HSE06 hybrid DFT predicts that a Ge–vacancy defect pair (Ge(Ga)–V(Ga)) in alpha-gallium nitride (ground-state configuration in each charge state) (remark: not checked against measurements) has a lowest of the three principal elastic dipole components, charge -1, Fermi level pinned to the VBM (positive = lattice dilation) of 0.1 eV, an elastic dipole P_mid (intermediate eigenvalue, positive for outward expansion of the crystal), charge -1, EF = VBM of 2.5 eV and a highest principal component of the elastic dipole tensor, P_max (charge state -1, Fermi level at the valence band maximum, positive for expansion of the host) of 2.6 eV. HSE06 hybrid DFT predicts that Hf on Al's site next to a vacancy of Al in wurtzite AlN [P63mc] (in the lowest form on its migration path) (remark: a rival form or path lies close; not checked against measurements) has a lowest of the three principal elastic dipole components, charge -2, Fermi level pinned to the VBM (positive = lattice dilation) of -12.4 eV, an elastic dipole P_mid (intermediate eigenvalue, positive for outward expansion of the crystal), charge -2, EF = VBM of 27.7 eV and a highest principal component of the elastic dipole tensor, P_max (charge state -2, Fermi level at the valence band maximum, positive for expansion of the host) of 30.5 eV. r2SCAN meta-GGA predicts that Hf on Si's site in beta-Si3N4 [P63/m] (in its lowest form at each charge) (remark: the supercell may bias an open shell's anisotropy; not checked against measurements) has a lowest of the three principal elastic dipole components, charge -1, Fermi level pinned to the VBM (positive = lattice dilation) of 13.0 eV, an elastic dipole P_mid (intermediate eigenvalue, positive for outward expansion of the crystal), charge -1, EF = VBM of 25.3 eV and a highest principal component of the elastic dipole tensor, P_max (charge state -1, Fermi level at the valence band maximum, positive for expansion of the host) of 27.8 eV. HSE06 hybrid DFT predicts that W in an interstitial position (W(i)) in polar orthorhombic hafnium oxide [Pca21, No. 29] (in the energetically most favorable arrangement on its migration route) (remark: not checked against measurements) has a lowest of the three principal elastic dipole components, charge +2, Fermi level pinned to the VBM (positive = lattice dilation) of 14.9 eV, an elastic dipole P_mid (intermediate eigenvalue, positive for outward expansion of the crystal), charge +2, EF = VBM of 23.9 eV and a highest principal component of the elastic dipole tensor, P_max (charge state +2, Fermi level at the valence band maximum, positive for expansion of the host) of 28.5 eV. DD-r²SCAN predicts that a vacancy–H defect pair (V(Be)–H(i)) in wurtzite beryllium oxide [P63mc, No. 186] (ground-state configuration in each charge state) (remark: not checked against measurements) has a lowest eigenvalue of the elastic dipole tensor in charge state 0 (positive for lattice expansion) of 2.5 eV, a P2 (q = 0), elastic dipole tensor eigenvalue with P1 ≤ P2 ≤ P3 (positive for expansion) of 3.5 eV and a largest eigenvalue of the defect force-dipole tensor at charge 0 (positive when the defect expands the lattice) of 5.8 eV. r2SCAN meta-GGA gives N in an interstitial position (N(i)) in monoclinic zirconia [P21/c, No. 14] (ground-state configuration in each charge state) (remark: not checked against measurements) a lowest of the three principal elastic dipole components, charge -1, Fermi level pinned to the VBM (positive = lattice dilation) of 5.3 eV, an elastic dipole P_mid (intermediate eigenvalue, positive for outward expansion of the crystal), charge -1, EF = VBM of 6.9 eV and a highest principal component of the elastic dipole tensor, P_max (charge state -1, Fermi level at the valence band maximum, positive for expansion of the host) of 9.3 eV. DD-r²SCAN predicts that interstitial F next to interstitial O in diamond-cubic Ge [Fd-3m] (in its lowest form at each charge) has a lowest of the three principal elastic dipole components, charge +1, Fermi level pinned to the VBM (positive = lattice dilation) of 7.6 eV, an elastic dipole P_mid (intermediate eigenvalue, positive for outward expansion of the crystal), charge +1, EF = VBM of 12.2 eV and a highest principal component of the elastic dipole tensor, P_max (charge state +1, Fermi level at the valence band maximum, positive for expansion of the host) of 15.4 eV. DD-r²SCAN predicts that N on the O site (N(O)) in alpha-quartz silica [P3221, No. 154] (ground-state configuration in each charge state) (remark: not checked against measurements) has a lowest of the three principal elastic dipole components, charge -1, Fermi level pinned to the VBM (positive = lattice dilation) of -1.2 eV, an elastic dipole P_mid (intermediate eigenvalue, positive for outward expansion of the crystal), charge -1, EF = VBM of 0.6 eV and a highest principal component of the elastic dipole tensor, P_max (charge state -1, Fermi level at the valence band maximum, positive for expansion of the host) of 3.5 eV. r2SCAN meta-GGA predicts that a B–vacancy defect pair (B(Si)–V(Si)) in diamond cubic silicon (ground-state configuration in each charge state) has a lowest eigenvalue of the elastic dipole tensor in charge state 0 (positive for lattice expansion) of -23.8 eV, a P2 (q = 0), elastic dipole tensor eigenvalue with P1 ≤ P2 ≤ P3 (positive for expansion) of -9.8 eV and a largest eigenvalue of the defect force-dipole tensor at charge 0 (positive when the defect expands the lattice) of -5.2 eV. HSE06 hybrid DFT gives a vacancy on the Y sublattice (V(Y)) in cubic yttrium oxide (ground-state configuration in each charge state) (remark: not checked against measurements) a lowest of the three principal elastic dipole components, charge -3, Fermi level pinned to the VBM (positive = lattice dilation) of 9.7 eV, an elastic dipole P_mid (intermediate eigenvalue, positive for outward expansion of the crystal), charge -3, EF = VBM of 9.7 eV and a highest principal component of the elastic dipole tensor, P_max (charge state -3, Fermi level at the valence band maximum, positive for expansion of the host) of 20.5 eV. DD-r²SCAN predicts that Mg on Hf's site next to interstitial H in HfZrO4 [Pc] (an ordered alloy, in its lowest form at each charge) (remark: the pair may not be bound; not checked against measurements) has a lowest of the three principal elastic dipole components, charge -3, Fermi level pinned to the VBM (positive = lattice dilation) of -0.7 eV, an elastic dipole P_mid (intermediate eigenvalue, positive for outward expansion of the crystal), charge -3, EF = VBM of 12.7 eV and a highest principal component of the elastic dipole tensor, P_max (charge state -3, Fermi level at the valence band maximum, positive for expansion of the host) of 15.9 eV. DD-r²SCAN gives a P–H defect pair (P(In)–H(i)) in zinc-blende indium phosphide (ground-state configuration in each charge state) a lowest of the three principal elastic dipole components, charge +1, Fermi level pinned to the VBM (positive = lattice dilation) of -4.6 eV, an elastic dipole P_mid (intermediate eigenvalue, positive for outward expansion of the crystal), charge +1, EF = VBM of -4.6 eV and a highest principal component of the elastic dipole tensor, P_max (charge state +1, Fermi level at the valence band maximum, positive for expansion of the host) of 6.2 eV. r2SCAN meta-GGA gives B on the Mg site (B(Mg)) in B1 magnesium oxide (ground-state configuration in each charge state) (remark: the supercell may bias an open shell's anisotropy; not checked against measurements) a lowest eigenvalue of the elastic dipole tensor in charge state 0 (positive for lattice expansion) of -0.5 eV, a P2 (q = 0), elastic dipole tensor eigenvalue with P1 ≤ P2 ≤ P3 (positive for expansion) of -0.5 eV and a largest eigenvalue of the defect force-dipole tensor at charge 0 (positive when the defect expands the lattice) of 8.5 eV. DD-r²SCAN predicts that a N–C defect pair (N(C)–C(i)) in cubic diamond (carbon) (ground-state configuration in each charge state) has a lowest of the three principal elastic dipole components, charge +1, Fermi level pinned to the VBM (positive = lattice dilation) of 10.2 eV, an elastic dipole P_mid (intermediate eigenvalue, positive for outward expansion of the crystal), charge +1, EF = VBM of 18.6 eV and a highest principal component of the elastic dipole tensor, P_max (charge state +1, Fermi level at the valence band maximum, positive for expansion of the host) of 57.3 eV. r2SCAN meta-GGA predicts that As on the In site (As(In)) in c-indium oxide (ground-state configuration in each charge state) (remark: not checked against measurements) has a lowest of the three principal elastic dipole components, charge +2, Fermi level pinned to the VBM (positive = lattice dilation) of -11.1 eV, an elastic dipole P_mid (intermediate eigenvalue, positive for outward expansion of the crystal), charge +2, EF = VBM of -11.1 eV and a highest principal component of the elastic dipole tensor, P_max (charge state +2, Fermi level at the valence band maximum, positive for expansion of the host) of -4.5 eV. DD-r²SCAN predicts that a F–F defect pair (F(O)–F(O)) in sapphire (alumina) (ground-state configuration in each charge state) (remark: not checked against measurements) has a lowest eigenvalue of the elastic dipole tensor in charge state 0 (positive for lattice expansion) of 9.3 eV, a P2 (q = 0), elastic dipole tensor eigenvalue with P1 ≤ P2 ≤ P3 (positive for expansion) of 17.0 eV and a largest eigenvalue of the defect force-dipole tensor at charge 0 (positive when the defect expands the lattice) of 26.0 eV. r2SCAN meta-GGA gives a vacancy–vacancy defect pair (V(As)–V(B)) in cubic boron arsenide [F-43m, No. 216] (ground-state configuration in each charge state) (remark: not checked against measurements) a lowest eigenvalue of the elastic dipole tensor in charge state 0 (positive for lattice expansion) of -6.1 eV, a P2 (q = 0), elastic dipole tensor eigenvalue with P1 ≤ P2 ≤ P3 (positive for expansion) of -5.8 eV and a largest eigenvalue of the defect force-dipole tensor at charge 0 (positive when the defect expands the lattice) of 1.2 eV. DD-r²SCAN gives Al on La's site next to a vacancy of O in hexagonal La2O3 [P-3m1] (in its lowest form at each charge) (remark: not checked against measurements) a lowest eigenvalue of the elastic dipole tensor in charge state 0 (positive for lattice expansion) of -8.9 eV, a P2 (q = 0), elastic dipole tensor eigenvalue with P1 ≤ P2 ≤ P3 (positive for expansion) of -8.0 eV and a largest eigenvalue of the defect force-dipole tensor at charge 0 (positive when the defect expands the lattice) of 2.6 eV. DD-r²SCAN gives an O–vacancy defect pair (O(N)–V(N)) in sinoite (disilicon dinitride oxide) (ground-state configuration in each charge state) (remark: not checked against measurements) a lowest of the three principal elastic dipole components, charge -2, Fermi level pinned to the VBM (positive = lattice dilation) of -12.7 eV, an elastic dipole P_mid (intermediate eigenvalue, positive for outward expansion of the crystal), charge -2, EF = VBM of 8.2 eV and a highest principal component of the elastic dipole tensor, P_max (charge state -2, Fermi level at the valence band maximum, positive for expansion of the host) of 24.5 eV. HSE06 hybrid DFT predicts that Cu on the Sn site (Cu(Sn)) in cassiterite (tin dioxide) (ground-state configuration in each charge state) (remark: the supercell may bias an open shell's anisotropy; not checked against measurements) has a lowest of the three principal elastic dipole components, charge -1, Fermi level pinned to the VBM (positive = lattice dilation) of -8.0 eV, an elastic dipole P_mid (intermediate eigenvalue, positive for outward expansion of the crystal), charge -1, EF = VBM of -5.7 eV and a highest principal component of the elastic dipole tensor, P_max (charge state -1, Fermi level at the valence band maximum, positive for expansion of the host) of -4.7 eV. HSE06 hybrid DFT predicts that a vacancy on the Cu sublattice (V(Cu)) in cuprite (cuprous oxide) (ground-state configuration in each charge state) (remark: not checked against measurements) has a lowest of the three principal elastic dipole components, charge -1, Fermi level pinned to the VBM (positive = lattice dilation) of -4.2 eV, an elastic dipole P_mid (intermediate eigenvalue, positive for outward expansion of the crystal), charge -1, EF = VBM of -4.2 eV and a highest principal component of the elastic dipole tensor, P_max (charge state -1, Fermi level at the valence band maximum, positive for expansion of the host) of -3.3 eV. RPBE gives an Ag–vacancy defect pair (Ag(Ni)–V(Ni)) in MnP-type nickel monosilicide [Pnma, No. 62] (in the energetically most favorable arrangement on its migration route) (remark: a rival form or path lies close; not checked against measurements) a lowest principal elastic dipole moment (positive sign: defect expands the lattice) of 3.0 eV, a middle principal value of the elastic dipole tensor Pij (positive = expands the crystal) of 4.1 eV and an elastic dipole tensor, max. principal value (> 0 for expansion) of 4.4 eV. DFT (PBEsol) predicts that Pt on Ti's site in rock-salt TiN [Fm-3m] (remark: not checked against measurements) has a lowest principal elastic dipole moment (positive sign: defect expands the lattice) of 10.2 eV, a middle principal value of the elastic dipole tensor Pij (positive = expands the crystal) of 10.2 eV and an elastic dipole tensor, max. principal value (> 0 for expansion) of 15.3 eV. HSE06 hybrid DFT predicts that a vacancy–vacancy defect pair (V(As)–V(Ga)) in CuAu-I ordered In0.5Ga0.5As [P-4m2, No. 115] (chemically ordered alloy, most stable configuration at every charge state) (remark: not checked against measurements) has a lowest eigenvalue of the elastic dipole tensor in charge state 0 (positive for lattice expansion) of -1.1 eV, a P2 (q = 0), elastic dipole tensor eigenvalue with P1 ≤ P2 ≤ P3 (positive for expansion) of 0.0 eV and a largest eigenvalue of the defect force-dipole tensor at charge 0 (positive when the defect expands the lattice) of 4.1 eV. DFT (PBEsol) predicts that Ta on the Co site (Ta(Co)) in B20 cobalt monosilicide [P213, No. 198] (remark: not checked against measurements) has a lowest principal elastic dipole moment (positive sign: defect expands the lattice) of 18.0 eV, a middle principal value of the elastic dipole tensor Pij (positive = expands the crystal) of 18.0 eV and an elastic dipole tensor, max. principal value (> 0 for expansion) of 23.4 eV. r2SCAN meta-GGA gives a Cl–O defect pair (Cl(C)–O(i)) in 4H-silicon carbide (ground-state configuration in each charge state) (remark: not checked against measurements) a lowest of the three principal elastic dipole components, charge +1, Fermi level pinned to the VBM (positive = lattice dilation) of 18.9 eV, an elastic dipole P_mid (intermediate eigenvalue, positive for outward expansion of the crystal), charge +1, EF = VBM of 26.2 eV and a highest principal component of the elastic dipole tensor, P_max (charge state +1, Fermi level at the valence band maximum, positive for expansion of the host) of 35.1 eV. RPBE predicts that vanadium on the Mo site in alpha-molybdenum disilicide (remark: not checked against measurements) has a lowest principal elastic dipole moment (positive sign: defect expands the lattice) of -3.8 eV, a middle principal value of the elastic dipole tensor Pij (positive = expands the crystal) of -3.8 eV and an elastic dipole tensor, max. principal value (> 0 for expansion) of -0.5 eV. r2SCAN meta-GGA predicts that a vacancy–vacancy defect pair (V(O)–V(O)) in rhombohedral lanthanum aluminate (ground-state configuration in each charge state) (remark: rough, as the host's stress is far from linear; the supercell may bias an open shell's anisotropy; not checked against measurements) has a lowest of the three principal elastic dipole components, charge +1, Fermi level pinned to the VBM (positive = lattice dilation) of -3.5 eV, an elastic dipole P_mid (intermediate eigenvalue, positive for outward expansion of the crystal), charge +1, EF = VBM of -1.0 eV and a highest principal component of the elastic dipole tensor, P_max (charge state +1, Fermi level at the valence band maximum, positive for expansion of the host) of 0.0 eV. DD-r²SCAN predicts that a vacancy–vacancy defect pair (V(O)–V(O)) in zircon (ZrSiO4) (ground-state configuration in each charge state) (remark: not checked against measurements) has a lowest eigenvalue of the elastic dipole tensor in charge state 0 (positive for lattice expansion) of -11.2 eV, a P2 (q = 0), elastic dipole tensor eigenvalue with P1 ≤ P2 ≤ P3 (positive for expansion) of -4.7 eV and a largest eigenvalue of the defect force-dipole tensor at charge 0 (positive when the defect expands the lattice) of -4.1 eV. RPBE gives a W–vacancy defect pair (W(Ti)–V(Ti)) in alpha-titanium (in the energetically most favorable arrangement on its migration route) (remark: a rival form or path lies close; the same calculation in PBEsol missed its lab check) a lowest principal elastic dipole moment (positive sign: defect expands the lattice) of -8.2 eV, a middle principal value of the elastic dipole tensor Pij (positive = expands the crystal) of -6.6 eV and an elastic dipole tensor, max. principal value (> 0 for expansion) of -3.6 eV. RPBE gives Pd on the Ta site (Pd(Ta)) in θ-tantalum nitride [P-6m2, No. 187] (remark: not checked against measurements) a lowest principal elastic dipole moment (positive sign: defect expands the lattice) of -3.5 eV, a middle principal value of the elastic dipole tensor Pij (positive = expands the crystal) of 5.8 eV and an elastic dipole tensor, max. principal value (> 0 for expansion) of 5.8 eV. DFT (PBEsol) predicts that a Ta–vacancy defect pair (Ta(Ir)–V(Ir)) in face-centered cubic iridium (in the energetically most favorable arrangement on its migration route) (remark: a rival form or path lies close; this method missed its lab check) has a lowest principal elastic dipole moment (positive sign: defect expands the lattice) of -8.6 eV, a middle principal value of the elastic dipole tensor Pij (positive = expands the crystal) of -5.0 eV and an elastic dipole tensor, max. principal value (> 0 for expansion) of -4.6 eV.